Simulation summary

optB88-vdW//rev-vdW-DF2 gives Ti(NH)F₃ adsorbed on the N/Ti-terminated TiN(100) surface (remark: the same calculation in rev-vdW-DF2 missed its lab check) an E_form using solid Ti and HF, NH₃ and H₂ gases as references of -7.83 eV.
detailed balance with unit sticking on rev-vdW-DF2 gives adsorbed AlH₂I on Cu(111) (remark: this method missed its lab check on binding energies) a log10 of the desorption rate constant in s⁻¹ at 200 °C of -3.6, a log10 of the desorption rate constant in s⁻¹ at 300 °C of -0.1 and a log10 of the desorption rate constant in s⁻¹ at 400 °C of 2.3.
HSE06 on r2SCAN geometries gives a Zn atom (bonded to 5 O at 1.85 to 2.49 Å) in a-In–Ga–Zn–O with cation ratio In:Ga:Zn = 2:1:1 (pristine, quenched model 7) (remark: such values missed their lab check; a learned potential made the glass) a nuclear quadrupole coupling constant C_Q of ⁶⁷Zn of -38.5 MHz.
transition-state theory on CCSD(T)//ωB97M-V gives the gas-phase reaction Y(OMe)3 + NH3 → Y(NH2)(OMe)2 + MeOH (remark: not checked against measurements; the saddle lies below the separated products; the reactants first form a complex; the barrier from the reactants' complex may be much higher) a base-10 logarithm of the per-molecule reaction rate in s⁻¹ at 200 °C and p(co-reactant) = 100 Pa of -1.8, a base-10 logarithm of the per-molecule reaction rate in s⁻¹ at 300 °C and p(co-reactant) = 100 Pa of -0.3 and a base-10 logarithm of the per-molecule reaction rate in s⁻¹ at 400 °C and p(co-reactant) = 100 Pa of 0.8.
ωB97M-V//ωB97X-D3(BJ) gives the gas-phase dissociation TiF(NMe2)⁻ → TiF⁻ + NMe2 (remark: not checked against measurements) a D(0 K) of 3.13 eV.
ωB97M-V/SMD//B3LYP-D4 with 12 explicit outer waters and a learned potential's vibrations gives the aqueous conversion of [Hf(NO3)(OH)(H2O)5]²⁺ (dodecahedral, singlet, ligand bound by 2 O) to [Hf(NO3)(OH)(H2O)6]²⁺ (tricapped trigonal prismatic, singlet, ligand bound by 2 O) (balanced by liquid water; ligand, in any protonation state: nitrate) (remark: not checked against measurements; unsure by about 10 kJ/mol) a standard Gibbs energy change at 25 °C of 8.0 kJ mol⁻¹.
HSE06 gives BaCdGe in P6₃/mmc, No. 194 (r2SCAN-relaxed structure) (remark: its Fermi surface is small, so slight doping could change this greatly) a product of bulk resistivity and electron mean free path for current along a, with constant mean free path of 321 ×10⁻¹⁶ Ω m², a ρλ along the c axis at constant λ of 855 ×10⁻¹⁶ Ω m² and a ρλ product (constant mean free path, from the direction-averaged conductivity) of 406 ×10⁻¹⁶ Ω m².
r2SCAN predicts that a N–N defect pair (Nᵢ–Nᵢ) in monoclinic HfO₂ in P2₁/c, No. 14 (charge state -2, at the O site coordinated by 3 Hf at 2.04–2.14 Å) has a Bader charge on a single O atom at 3.4 Å from the defect centre, the higher of 2 distinct values there of -1.26 e, a net Bader charge of one oxygen atom located 3.7 Å from the centre of the defect of -1.28 e, a net Bader charge of one oxygen atom located 4.1 Å from the centre of the defect of -1.36 e and a net Bader charge of one oxygen atom located 5.0 Å from the centre of the defect of -1.30 e.
r2SCAN gives an In atom (with a share of the trapped electrons; neighbours O at 2.14, 2.22, 2.24, 2.41 and 2.47 Å; nearest metal Zn at 2.61 Å; 2.01 Å from the defect) at an O vacancy holding one H (charge -1; as H on metal; the missing O was bonded to 3 In and 1 Zn; nearest metals Zn at 1.7 Å, In at 2.0 Å, In at 2.3 Å, In at 2.3 Å and Zn at 3.0 Å) in amorphous-phase InGaZnO₄ (remark: not checked against measurements; a learned potential made the glass; it may ionize in a larger cell; metals trap two of the electrons, and in HSE06 such forms are almost never as stable as charge +1; without the cell's charged background, about 0.2 eV higher per unit of positive charge; with the core hole its sign may differ) an initial-state ΔBE(In 1s) vs. the In mean in the defect-free film of -0.21 eV and a change in the atom's initial-state In 1s binding energy on introducing the defect of 0.07 eV.
CCSD(T)//ωB97X-D3(BJ) gives the MoF₅ + Cl channel of gas-phase MoF₅Cl dissociation (remark: not checked against measurements; some of this molecule's thresholds have a large triples correction) a bond dissociation energy D_0 of 2.03 eV.
optB88-vdW//r2SCAN+rVV10 predicts that a full inhibitor layer of butylphosphonic acid (bound by BuPO3H2 → PC4H10O3* + H*) on wurtzite CoO(0001) with 5.7 bridging OH per nm² (a model of cobalt's native oxide) (1.40 nm² cell, 2.8 molecules per nm²) (remark: r2SCAN+rVV10 missed its lab check on layers' densities and losses; some protons have moved; the layer with a gap isn't in its best packing; this method nearly closes the oxide's gap) has a reaction energy for reinstating the most weakly bound molecule in the layer of -2.65 eV.
r2SCAN gives F_i defect in amorphous In-Ga-Zn oxide, cation ratio In:Ga:Zn = 4:1:1 (-1 charge state, F as fluoride coordinated to three In atoms at 2.11, 2.15 and 2.64 Å) (remark: a learned potential made the glass) a largest harmonic vibrational wavenumber with only the defect atoms free to move of 462 cm-1 and a q_Bader of that F of -0.80 e.
r2SCAN+rVV10//rev-vdW-DF2 predicts that Mo(CH₂CHCH₂)₂(ads) → Mo(CH₂CHCH₂)(CH₂CHCH)(ads) + H(ads) on the Mo(110) surface (remark: the same calculation in rev-vdW-DF2 missed its lab check) has an activation barrier relative to the adsorbed reactant of 0.68 eV.
RPBE + dilute-defect thermodynamics gives Al3Ni in Pnma (0.2 at.% excess Al) (remark: the same calculation in r2SCAN missed its lab check on diffusion in compounds) a c-axis effective activation energy for diffusion mediated by Al vacancies at 300 °C, E_f + Em of 2.04 eV, a c-axis effective activation energy for diffusion mediated by Al interstitials at 300 °C, E_f + Em of 2.17 eV and a c-axis effective activation energy for diffusion mediated by Ni interstitials at 300 °C, E_f + Em of 3.30 eV.
r2SCAN gives a Ru-for-C substitution (Ru_C) in 3C-SiC in F4̄3m, No. 216 a dNN(Ru–Si) at q = +2 of 2.19 angstrom and an off-centre displacement of the Ru atom at charge +2 of 0.91 angstrom.
HSE06-D3(BJ) on r2SCAN+rVV10 geometries gives a parallel-aligned BN homobilayer undergoing in-plane interlayer translation from Ab Bc to Ab Ca registry (-1% in-plane biaxial strain, sites labeled bottom to top, uppercase for anions and lowercase for cations) (remark: not checked against measurements) a shift in the vacuum electrostatic potential step, Δ(V_above − V_below) of -207.5 mV and a switchable vertical polarization in 2D (half the absolute difference in areal dipole density between the two states) of 0.918 pC/m.
PBEsol on rescaled r2SCAN geometries gives a freestanding 0.72-nm-thick (110)-oriented thin film of Al₃Sc in Pm3̄m, No. 221 (5 atomic layers thick, Al-terminated top and bottom, top side covered with 4.2 ordered O adatoms per nm², current in the [11̄0] direction at 300 K) (remark: not checked against measurements) a ballistic conductance per unit width of 2.68 G₀/nm, a ballistic conductance per unit cross-sectional area of 0.288 ×10¹⁵ S/m², a per-area ballistic conductance ratio (G/A)/(G/A)_bulk of 0.500, a σ/σ_bulk in the constant relaxation time approximation with τ = τ_bulk of 0.210 and a ballistic conductance ratio G/G_clean (same crystallographic direction) of 0.437.
r2SCAN+rVV10 gives HfCp(NMe2)3 adsorbed on Si(100)-(2×1), with one F on each dimer atom (coverage 0.85 per nm², intact) (remark: partly dissociated, with a bond stretched by over 18%; at best metastable, as a reacted form is lower in r2SCAN+rVV10) an E_def(surface) of 2.37 eV, an adsorbate preparation energy of 1.73 eV, an interaction term of the adsorption energy, with adsorbate and surface in their deformed geometries of -5.32 eV and a nonlocal correlation contribution to the adsorption energy (dispersion) of -0.85 eV.
r2SCAN gives C on La's site in hexagonal La2O3 in P-3m1 (in its lowest form at each charge) (remark: not checked against measurements) a relaxation volume (charge state +1, electron reservoir at the VBM) of 3.3 Å³, a relaxation volume at charge +1, Fermi level at the bottom of the conduction band of 3.6 Å³, a change in formation energy per unit tensile biaxial strain in the (001) plane for charge state +1 with the Fermi level at the valence band maximum of 217 meV/%, a minimum ∂E_form/∂ε over orientations, uniaxial tension along [100] with lateral relaxation, charge state +1, Fermi level at Ev of 41 meV/% and a maximum strain derivative of the defect formation energy over orientations, uniaxial tension along [100], charge state +1, Fermi level at the VBM of 41 meV/%.
PBEsol gives TaN in P6̄m2, No. 187 (structure type WC, [0001] tensile test at a constant 8 GPa confining pressure, otherwise relaxed, stress and strain zeroed after hydrostatic loading) (remark: past the first instability in r2SCAN) a true axial stress σt under 17.5% tensile strain of 100.6 GPa, a true axial stress σt under 20% tensile strain of 108.8 GPa, a true axial stress σt under 22.5% tensile strain of 115.6 GPa, a true axial stress σt under 25% tensile strain of 121.1 GPa, a true axial stress σt under 27.5% tensile strain of 125.4 GPa and a true axial stress σt under 30% tensile strain of 127.8 GPa.
harmonic transition-state theory on rev-vdW-DF2 predicts that the reaction CHNH2* → CHNH* + H* on Si-terminated hexagonal MoSi2(10-11) (remark: this method missed its lab check on barriers) has a log10 k_fwd (s⁻¹) at 200 °C of 4.8, a log10 k_fwd (s⁻¹) at 300 °C of 6.3, a log10 k_fwd (s⁻¹) at 400 °C of 7.3 and a log10 of the reverse rate constant in s⁻¹ at 300 °C, per site at unit coverages of -0.4.
r2SCAN + T-matrix and Boltzmann transport gives a Si-for-Ge substitution (Si_Ge) in tetragonal GeO₂ (charge state 0, defect concentration 1×10²⁰ cm⁻³, T = 300 K, within the RTA) (remark: this method missed its lab check) a vibrational frequency below which modes carry 50% of the phonon heat flux of 3.9 THz and a cutoff phonon mean free path for 50% accumulation of κ_lat of 75 nm.
HSE06 predicts that a C dangling bond (backed by three Si) near the interface of Al2O3 on 4H-SiC(0001) (1.0 Å into the 4H-SiC from interface 2, the C face, (000-1), of 4H-SiC against Al2O3) (remark: one site in one model) has a net spin magnetic moment in charge state +1 of 0.00 Bohr magnetons, a nearest-neighbour distance of the C atom (C–Si), q = +1 of 1.855 angstrom and an IAO partial charge on C (charge state +1) of -0.60 e.
optB88-vdW//r2SCAN+rVV10 predicts that the reaction [C5H7O2]* + Mo(CO)6 → [C5H7O2]Mo(CO)5* + CO at a full inhibitor layer of acetylacetone (enol) (bound by Hacac + NH2* → C5H7O2* + NH3; 3.4 per nm²) on amorphous Si₃N₄ with 4.3×10¹⁴ cm⁻² NH₂ and 4.3×10¹⁴ cm⁻² NH (1.16 nm² supercell) (remark: not checked against measurements; its edge-sharing tetrahedra may be unusually reactive; one patch of a glass that a learned potential made; the slab has a lower form) has an energy of the transition state with respect to the separated reactants of 0.49 eV, an energy barrier with respect to the adsorbed state of 1.11 eV, a ΔE_rxn (separated reactants → adsorbed products) of 0.17 eV and a ΔE, separated reactants → separated products of 0.18 eV.
r2SCAN ΔSCF on r2SCAN+rVV10 geometries predicts that a C atom (bonded to H and 2 C) of intact adsorbed hexafluoroacetylacetone (enol) on amorphous Al₂O₃ with 7.2 OH groups/nm² (adsorption density 0.90 nm⁻²) (remark: not checked against measurements; one small patch, and a learned potential made the glass; the surface is metastable, as it has a lower form) has an initial-state part of the C 1s shift (relative to C bonded to H and 2 C in gaseous Hhfac) of -0.28 eV.
r2SCAN+rVV10 predicts that initially bare α-MoO3(010), after adsorbing 7.0 HF per nm² (1.29 nm² cell) (remark: a rebuilt layer, which a real surface needn't reach; the slab may be too thin) has a back bonds broken per computational cell of 5.
r2SCAN+rVV10 predicts that a surface C atom (bonded to 3 H, and to F of the adsorbate; 1.4 Å below the adsorbate-free surface's top heavy atom) beside reacted XeF2 (split into Xe (with no bond to the surface), CH3F (with CH3 from the slab, with no bond to the surface) and F (on Si)) on non-crystalline SiO₂ carrying 4.1 Si-CH₃ terminations per nm² of surface (adsorption density 0.69 nm⁻²) (remark: one small patch, and a learned potential made the glass; other products may be lower) has a C-H bond distance of 1.09 angstrom and a r(C_surf–F_ads) of 1.39 angstrom.
HSE06 on r2SCAN+rVV10 geometries predicts that an isolated TiO₂(110) slab of 10 cation layers cleaved from bulk anatase (I41/amd) (clean surface) (remark: not checked against measurements; the k-mesh can miss a band edge) has an ionisation potential averaged over the two faces of 8.00 eV, an electron affinity averaged over both surfaces of 4.05 eV and a calculated Eg (counting any surface states) of 4.0 eV.
ωB97M-V//ωB97X-D3(BJ) gives the insertion SiHCl₃(g) + SiH₂(g) → SiH₂ClSiHCl₂(g) a molar reaction enthalpy ΔrH at T = 298 K of -207.0 kJ mol⁻¹, a reaction Gibbs energy ΔrG at 100 °C and 1 bar of -154.9 kJ mol⁻¹, a reaction Gibbs energy ΔrG at 200 °C and 1 bar of -140.2 kJ mol⁻¹, a reaction Gibbs energy ΔrG at 300 °C and 1 bar of -125.4 kJ mol⁻¹ and a reaction Gibbs energy ΔrG at 400 °C and 1 bar of -110.7 kJ mol⁻¹.
optB88-vdW//rev-vdW-DF2 predicts that the reaction H2* + F* → HF* + H* on Si-terminated MnP-type RhSi(011) (axes b < a < c) (remark: the same calculation in rev-vdW-DF2 missed its lab check; a lower path, on which other bonds change too, may exist) has a reaction barrier referenced to the separately adsorbed reactants of 1.61 eV.
LAK predicts that YPd₂Si in Pnma, No. 62 (r²SCAN geometry, cell setting with c < b < a) has a specific Sharvin conductance, (001) plane of 0.175 ×10¹⁵ S/m², a specific Sharvin conductance, (100) plane of 0.254 ×10¹⁵ S/m², a specific Sharvin conductance, (010) plane of 0.346 ×10¹⁵ S/m², a specific Sharvin conductance, (110) plane of 0.293 ×10¹⁵ S/m², a specific Sharvin conductance, (101) plane of 0.214 ×10¹⁵ S/m² and a specific Sharvin conductance, (011) plane of 0.254 ×10¹⁵ S/m².
r2SCAN+rVV10 gives the clean TiC(100) surface with an adsorbed W_5 cluster (unreacted adsorbed state) (remark: this method missed its lab check) an energy of the heaped or upright form less the flat-lying form of -0.68 eV.